AlCa4Zn2 (#166)
functional: LDA (VWN)
density of states within about 0.2 eV of the Fermi energy: 0.753 states/eV per atom

CuRuW (#107)
functional: r²SCAN
density: 14.01 g/cm³
average nearest-neighbor distance: 2.617 Å
lattice parameter along the a axis: 3.136 Å
cell parameter along the c axis: 8.400 Å
average of the 10 shortest interatomic distances from the W site: 2.658 Å